Computed values

Calculations on the aqueous oxidation of the Si-Si bond of SiH-Si under the dimer of a nine-atom cage cut from Si(100) and capped with H (a cluster model of silicon) by peracetic acid (3 further explicit waters, etchant at 1 mol/L, one-step oxidation) with ωB97M-V/SMD//B3LYP-D4 (remark: this method missed its lab check) yield a gas-phase electronic part of the Gibbs energy barrier at 25 °C of 100.3 kJ/mol, a continuum solvation part of the Gibbs energy barrier at 25 °C of -42.3 kJ/mol, a zero-point part of the Gibbs energy barrier at 25 °C of -2.4 kJ/mol, a thermal enthalpy part of the Gibbs energy barrier at 25 °C of -0.2 kJ/mol and an entropic (-TΔS) part of the Gibbs energy barrier at 25 °C of 57.4 kJ/mol.

Calculations on the aqueous cleavage of the Si-N bond of Si(NH2)2(OH)-NHSiH3 (a cluster model of silicon nitride) by water (helped by NH3) (3 further explicit waters, etchant at 1 mol/L, associative path) with ωB97M-V/SMD//B3LYP-D4 (remark: this method missed its lab check; ωB97M-V's Si-N barriers are far below those from measured etch rates) yield a gas-phase electronic part of the Gibbs energy barrier at 25 °C of -3.8 kJ/mol, a continuum solvation part of the Gibbs energy barrier at 25 °C of -9.5 kJ/mol, a zero-point part of the Gibbs energy barrier at 25 °C of 10.1 kJ/mol, a thermal enthalpy part of the Gibbs energy barrier at 25 °C of -5.8 kJ/mol and an entropic (-TΔS) part of the Gibbs energy barrier at 25 °C of 66.4 kJ/mol.

With ωB97M-V/SMD//B3LYP-D4, we obtain for the aqueous cleavage of the Si-N bond of Si(OH)3-NHBH2 (a cluster model of SiBN) by HF with H3O⁺ (3 further explicit waters, etchant at 1 mol/L, its parts already together, associative path) (remark: this method missed its lab check; ωB97M-V's Si-N barriers are far below those from measured etch rates) a gas-phase electronic part of the Gibbs energy barrier at 25 °C of -38.0 kJ/mol, a continuum solvation part of the Gibbs energy barrier at 25 °C of 27.6 kJ/mol, a zero-point part of the Gibbs energy barrier at 25 °C of 15.5 kJ/mol, a thermal enthalpy part of the Gibbs energy barrier at 25 °C of -2.7 kJ/mol and an entropic (-TΔS) part of the Gibbs energy barrier at 25 °C of 59.1 kJ/mol.

With ωB97M-V/SMD//B3LYP-D4, we obtain for the aqueous cleavage of the Ge-Si bond of Ge(GeH3)2(OH)-SiH3 (a cluster model of SiGe) by water (3 further explicit waters, in pure water, direct path with no adduct) (remark: this method missed its lab check; ωB97M-V's barriers for Ge and SiGe are far above those from measured etch rates) a gas-phase electronic part of the Gibbs energy barrier at 25 °C of 145.8 kJ/mol, a continuum solvation part of the Gibbs energy barrier at 25 °C of -23.6 kJ/mol, a zero-point part of the Gibbs energy barrier at 25 °C of -0.9 kJ/mol, a thermal enthalpy part of the Gibbs energy barrier at 25 °C of -0.5 kJ/mol and an entropic (-TΔS) part of the Gibbs energy barrier at 25 °C of 46.3 kJ/mol.

Calculations on aqueous-phase Si–O bond scission in the SiO2 cluster model Si(OSiH3)2F-OSiH3 by HO2⁻ without O–O cleavage in the anion (1 M etchant, 3 more waters treated explicitly, associative channel) with ωB97M-V/SMD//B3LYP-D4 (remark: this method missed its lab check) yield a gas-phase electronic part of the Gibbs energy barrier at 25 °C of 61.2 kJ/mol, a continuum solvation part of the Gibbs energy barrier at 25 °C of 15.2 kJ/mol, a zero-point part of the Gibbs energy barrier at 25 °C of -7.5 kJ/mol, a thermal enthalpy part of the Gibbs energy barrier at 25 °C of -0.1 kJ/mol and an entropic (-TΔS) part of the Gibbs energy barrier at 25 °C of 1.0 kJ/mol.

With ωB97M-V/SMD//B3LYP-D4, we obtain for the reaction of the SiGe model cluster GeH2(SiH3)-SiH3 with HF2⁻ and NH4⁺ in water that breaks the Ge–Si bond (extra explicit H2O: 3, etchant: 1 mol/L, preassociated, pathway: direct, no adduct) (remark: this method missed its lab check; ωB97M-V's barriers for Ge and SiGe are far above those from measured etch rates) a gas-phase electronic part of the Gibbs energy barrier at 25 °C of 124.5 kJ/mol, a continuum solvation part of the Gibbs energy barrier at 25 °C of -7.5 kJ/mol, a zero-point part of the Gibbs energy barrier at 25 °C of -2.5 kJ/mol, a thermal enthalpy part of the Gibbs energy barrier at 25 °C of 1.9 kJ/mol and an entropic (-TΔS) part of the Gibbs energy barrier at 25 °C of 48.6 kJ/mol.

Calculations on the Si-C bond-breaking step in the wet etch of Si(OSiH3)3-CH3 (low-k organosilicate glass cluster model) by aqueous F⁻ with NH4⁺ (extra explicit H2O: 3, etchant: 1 mol/L, preassociated, pathway: direct, no adduct) with ωB97M-V/SMD//B3LYP-D4 (remark: this method missed its lab check) yield a gas-phase electronic part of the Gibbs energy barrier at 25 °C of 139.6 kJ/mol, a continuum solvation part of the Gibbs energy barrier at 25 °C of 3.0 kJ/mol, a zero-point part of the Gibbs energy barrier at 25 °C of -11.1 kJ/mol, a thermal enthalpy part of the Gibbs energy barrier at 25 °C of 6.2 kJ/mol and an entropic (-TΔS) part of the Gibbs energy barrier at 25 °C of 43.2 kJ/mol.

Calculations on the aqueous cleavage of the Ge-Ge bond of Ge(OH)3-GeH3 (a cluster model of germanium) by HF2⁻ (3 further explicit waters, etchant at 1 mol/L, associative path) with ωB97M-V/SMD//B3LYP-D4 (remark: this method missed its lab check; ωB97M-V's barriers for Ge and SiGe are far above those from measured etch rates) yield a gas-phase electronic part of the Gibbs energy barrier at 25 °C of -21.3 kJ/mol, a continuum solvation part of the Gibbs energy barrier at 25 °C of 92.3 kJ/mol, a zero-point part of the Gibbs energy barrier at 25 °C of 7.1 kJ/mol, a thermal enthalpy part of the Gibbs energy barrier at 25 °C of -3.2 kJ/mol and an entropic (-TΔS) part of the Gibbs energy barrier at 25 °C of 60.6 kJ/mol.

With ωB97M-V/SMD//B3LYP-D4, we obtain for the aqueous cleavage of the Si-O bond of Si(CH3)3-OSiH3 (a cluster model of a low-k organosilicate) by HO2⁻ (keeping its O-O bond) (1 M etchant, 3 more waters treated explicitly, associative channel) (remark: this method missed its lab check) a gas-phase electronic part of the Gibbs energy barrier at 25 °C of -65.5 kJ/mol, a continuum solvation part of the Gibbs energy barrier at 25 °C of 59.5 kJ/mol, a zero-point part of the Gibbs energy barrier at 25 °C of 11.1 kJ/mol, a thermal enthalpy part of the Gibbs energy barrier at 25 °C of -0.8 kJ/mol and an entropic (-TΔS) part of the Gibbs energy barrier at 25 °C of 54.9 kJ/mol.

Calculations on aqueous-phase Si–Br cleavage through H3PO4 attack on a Si(SiH3)3–Br cluster representing silicon after halogen etching (1 M etchant, 3 more waters treated explicitly, associative channel) with ωB97M-V/SMD//B3LYP-D4 (remark: this method missed its lab check; rough, as its top isn't a saddle) yield a gas-phase electronic part of the Gibbs energy barrier at 25 °C of 140.2 kJ/mol, a continuum solvation part of the Gibbs energy barrier at 25 °C of -148.1 kJ/mol, a zero-point part of the Gibbs energy barrier at 25 °C of 3.0 kJ/mol, a thermal enthalpy part of the Gibbs energy barrier at 25 °C of -1.3 kJ/mol and an entropic (-TΔS) part of the Gibbs energy barrier at 25 °C of 55.8 kJ/mol.

With ωB97M-V/SMD//B3LYP-D4, we obtain for the aqueous reaction of water with the B2O3 model cluster B(OH)2-OB(OH)2 that breaks the B–O bond (model with 3 extra explicit waters, reacting associatively in pure water) (remark: this method missed its lab check) a gas-phase electronic part of the Gibbs energy barrier at 25 °C of 27.0 kJ/mol, a continuum solvation part of the Gibbs energy barrier at 25 °C of -28.7 kJ/mol, a zero-point part of the Gibbs energy barrier at 25 °C of 5.6 kJ/mol, a thermal enthalpy part of the Gibbs energy barrier at 25 °C of -1.4 kJ/mol and an entropic (-TΔS) part of the Gibbs energy barrier at 25 °C of 46.5 kJ/mol.

Calculations on the aqueous cleavage of the Si-O bond of Si(CH=CH2)(OH)2-OSiH3 (a cluster model of a low-k film or a silane's monolayer) by H3PO4 (1 M etchant, 3 more waters treated explicitly, associative channel) with ωB97M-V/SMD//B3LYP-D4 (remark: this method missed its lab check) yield a gas-phase electronic part of the Gibbs energy barrier at 25 °C of -67.2 kJ/mol, a continuum solvation part of the Gibbs energy barrier at 25 °C of 79.6 kJ/mol, a zero-point part of the Gibbs energy barrier at 25 °C of 7.6 kJ/mol, a thermal enthalpy part of the Gibbs energy barrier at 25 °C of -7.4 kJ/mol and an entropic (-TΔS) part of the Gibbs energy barrier at 25 °C of 72.4 kJ/mol.

Calculations on bond-breaking attack by aqueous H2O2, whose O–O bond stays intact, on the Y–O bond of the Y-silicate model cluster Y(OH)2(H2O)–OSi(OH)3 (with 3 extra explicit water molecules and 1 M etchant, route where the new group first attaches to the metal) with ωB97M-V/SMD//B3LYP-D4 (remark: this method missed its lab check; the metal has fewer neighbors than in many solids, so may react far more easily than its film; the metal may hold too few waters; ωB97M-V's barriers on metals are below measured ones; forms with a further bridge, which can be much lower, were left out) yield a gas-phase electronic part of the Gibbs energy barrier at 25 °C of -34.2 kJ/mol, a continuum solvation part of the Gibbs energy barrier at 25 °C of 80.5 kJ/mol, a zero-point part of the Gibbs energy barrier at 25 °C of -1.8 kJ/mol, a thermal enthalpy part of the Gibbs energy barrier at 25 °C of -5.3 kJ/mol and an entropic (-TΔS) part of the Gibbs energy barrier at 25 °C of 13.2 kJ/mol.

With ωB97M-V/SMD//B3LYP-D4, we obtain for the aqueous cleavage of the Ge-H bond of Ge(GeH3)2(OH)-H (a cluster model of germanium) by F⁻ (3 further explicit waters, etchant at 1 mol/L, direct path with no adduct) (remark: this method missed its lab check; rough, as its top isn't a saddle; ωB97M-V's barriers for Ge and SiGe are far above those from measured etch rates) a gas-phase electronic part of the Gibbs energy barrier at 25 °C of 21.7 kJ/mol, a continuum solvation part of the Gibbs energy barrier at 25 °C of 62.0 kJ/mol, a zero-point part of the Gibbs energy barrier at 25 °C of 0.3 kJ/mol, a thermal enthalpy part of the Gibbs energy barrier at 25 °C of -3.9 kJ/mol and an entropic (-TΔS) part of the Gibbs energy barrier at 25 °C of 65.4 kJ/mol.

Calculations on the aqueous cleavage of the Si-N bond of Si(OH)2-NH in the ring Si(OH)2NH(SiH2NH) (a cluster model of silicon nitride) by F⁻ (1 M etchant, 3 more waters treated explicitly, associative channel) with ωB97M-V/SMD//B3LYP-D4 (remark: this method missed its lab check; ωB97M-V's Si-N barriers are far below those from measured etch rates) yield a gas-phase electronic part of the Gibbs energy barrier at 25 °C of -98.3 kJ/mol, a continuum solvation part of the Gibbs energy barrier at 25 °C of 61.1 kJ/mol, a zero-point part of the Gibbs energy barrier at 25 °C of 12.8 kJ/mol, a thermal enthalpy part of the Gibbs energy barrier at 25 °C of -3.6 kJ/mol and an entropic (-TΔS) part of the Gibbs energy barrier at 25 °C of 62.1 kJ/mol.

With ωB97M-V/SMD//B3LYP-D4, we obtain for the aqueous cleavage of the Si-O bond of SiH-O at a corner of the cage Si4O6, whose other corners bear H (a cluster model of hydrogen silsesquioxane) by HF2⁻ (3 further explicit waters, etchant at 1 mol/L, associative path) (remark: this method missed its lab check; rough, as its top isn't a saddle) a gas-phase electronic part of the Gibbs energy barrier at 25 °C of -41.5 kJ/mol, a continuum solvation part of the Gibbs energy barrier at 25 °C of 16.5 kJ/mol, a zero-point part of the Gibbs energy barrier at 25 °C of 4.8 kJ/mol, a thermal enthalpy part of the Gibbs energy barrier at 25 °C of 1.6 kJ/mol and an entropic (-TΔS) part of the Gibbs energy barrier at 25 °C of 51.0 kJ/mol.

Calculations on the aqueous cleavage of the Si-O bond of Si(OH)3-OC2H5 (a cluster model of deposited SiO2) by acid hydrolysis with H3O⁺ (1 M etchant, 3 more waters treated explicitly, associative channel) with ωB97M-V/SMD//B3LYP-D4 (remark: this method missed its lab check; probably too high, as the hydronium must stay beside the bond) yield a gas-phase electronic part of the Gibbs energy barrier at 25 °C of -56.7 kJ/mol, a continuum solvation part of the Gibbs energy barrier at 25 °C of 52.0 kJ/mol, a zero-point part of the Gibbs energy barrier at 25 °C of 10.6 kJ/mol, a thermal enthalpy part of the Gibbs energy barrier at 25 °C of -6.2 kJ/mol and an entropic (-TΔS) part of the Gibbs energy barrier at 25 °C of 67.9 kJ/mol.

With ωB97M-V/SMD//B3LYP-D4, we obtain for Si(CH3)2(OH)–CH3 + OH⁻(aq) (Si–C cleavage, low-k SiCOH cluster model) (3 additional explicit water molecules, 1 M etchant, direct pathway without adduct formation) (remark: this method missed its lab check; B3LYP-D4 and ωB97M-V disagree, so the saddle may be misplaced) a gas-phase electronic part of the Gibbs energy barrier at 25 °C of 24.0 kJ/mol, a continuum solvation part of the Gibbs energy barrier at 25 °C of 69.6 kJ/mol, a zero-point part of the Gibbs energy barrier at 25 °C of 4.0 kJ/mol, a thermal enthalpy part of the Gibbs energy barrier at 25 °C of 3.3 kJ/mol and an entropic (-TΔS) part of the Gibbs energy barrier at 25 °C of 44.2 kJ/mol.

With ωB97M-V/SMD//B3LYP-D4, we obtain for the reaction of the F⁻ anion with Si(OSiH3)(OH)F–OSiH3 (model compound for SiO2) that cleaves the Si–O linkage in water (1 M etchant, 3 more waters treated explicitly, associative channel) (remark: this method missed its lab check) a gas-phase electronic part of the Gibbs energy barrier at 25 °C of 47.4 kJ/mol, a continuum solvation part of the Gibbs energy barrier at 25 °C of 22.2 kJ/mol, a zero-point part of the Gibbs energy barrier at 25 °C of -4.5 kJ/mol, a thermal enthalpy part of the Gibbs energy barrier at 25 °C of -2.9 kJ/mol and an entropic (-TΔS) part of the Gibbs energy barrier at 25 °C of 7.3 kJ/mol.

Calculations on the aqueous-phase attack of the HF2⁻ ion that cleaves the Si–N bond of Si(NHSiH3)2(NH2)-NHSiH3 (a cluster representing silicon nitride) (1 M etchant, 3 more waters treated explicitly, associative channel) with ωB97M-V/SMD//B3LYP-D4 (remark: this method missed its lab check; probably overstates the barrier, as another protonated group would leave first; ωB97M-V's Si-N barriers are far below those from measured etch rates) yield a gas-phase electronic part of the Gibbs energy barrier at 25 °C of 79.3 kJ/mol, a continuum solvation part of the Gibbs energy barrier at 25 °C of 6.0 kJ/mol, a zero-point part of the Gibbs energy barrier at 25 °C of -10.1 kJ/mol, a thermal enthalpy part of the Gibbs energy barrier at 25 °C of -5.2 kJ/mol and an entropic (-TΔS) part of the Gibbs energy barrier at 25 °C of 9.9 kJ/mol.

Calculations on the breaking of the Zr-O bond in a cluster model of ZrO2, ZrF3-OZr(OH)3, on reaction with HF in the aqueous phase (with 3 extra explicit water molecules and 1 M etchant, route where the new group first attaches to the metal) with ωB97M-V/SMD//B3LYP-D4 (remark: this method missed its lab check; another path, with a much lower barrier, may be taken instead; the metal has fewer neighbors than in many solids, so may react far more easily than its film; the metal may hold too few waters; ωB97M-V's barriers on metals are below measured ones; forms with a further bridge, which can be much lower, were left out) yield a gas-phase electronic part of the Gibbs energy barrier at 25 °C of 45.1 kJ/mol, a continuum solvation part of the Gibbs energy barrier at 25 °C of 13.2 kJ/mol, a zero-point part of the Gibbs energy barrier at 25 °C of -2.5 kJ/mol, a thermal enthalpy part of the Gibbs energy barrier at 25 °C of -1.6 kJ/mol and an entropic (-TΔS) part of the Gibbs energy barrier at 25 °C of 2.7 kJ/mol.

Calculations on Si–C bond cleavage by aqueous F⁻ in the low-k organosilicate cluster model Si(CH3)2(OH)-CH3 (3 additional explicit water molecules, 1 M etchant, direct pathway without adduct formation) with ωB97M-V/SMD//B3LYP-D4 (remark: this method missed its lab check) yield a gas-phase electronic part of the Gibbs energy barrier at 25 °C of 50.0 kJ/mol, a continuum solvation part of the Gibbs energy barrier at 25 °C of 71.7 kJ/mol, a zero-point part of the Gibbs energy barrier at 25 °C of -2.4 kJ/mol, a thermal enthalpy part of the Gibbs energy barrier at 25 °C of 0.2 kJ/mol and an entropic (-TΔS) part of the Gibbs energy barrier at 25 °C of 51.9 kJ/mol.

Calculations on the aqueous cleavage of the Si-O bond of Si(OH)2-O in the ring Si(OH)2O(Si(OH)2O)3 (a cluster model of SiO2) by F⁻ (1 M etchant, 3 more waters treated explicitly, associative channel) with ωB97M-V/SMD//B3LYP-D4 (remark: this method missed its lab check) yield a gas-phase electronic part of the Gibbs energy barrier at 25 °C of 52.8 kJ/mol, a continuum solvation part of the Gibbs energy barrier at 25 °C of -6.7 kJ/mol, a zero-point part of the Gibbs energy barrier at 25 °C of 0.8 kJ/mol, a thermal enthalpy part of the Gibbs energy barrier at 25 °C of -1.2 kJ/mol and an entropic (-TΔS) part of the Gibbs energy barrier at 25 °C of 2.2 kJ/mol.

Calculations on SiGe cluster model Ge(SiH3)3-H undergoing Ge-H oxidation by aqueous HO2⁻ (etchant conc. 1 M, single-step oxidation, 3 added explicit H₂O) with ωB97M-V/SMD//B3LYP-D4 (remark: this method missed its lab check; probably too high, as this functional overestimates saddles with a long O-O bond; ωB97M-V's barriers for Ge and SiGe are far above those from measured etch rates) yield a gas-phase electronic part of the Gibbs energy barrier at 25 °C of 37.8 kJ/mol, a continuum solvation part of the Gibbs energy barrier at 25 °C of 46.4 kJ/mol, a zero-point part of the Gibbs energy barrier at 25 °C of -5.3 kJ/mol, a thermal enthalpy part of the Gibbs energy barrier at 25 °C of 3.8 kJ/mol and an entropic (-TΔS) part of the Gibbs energy barrier at 25 °C of 43.7 kJ/mol.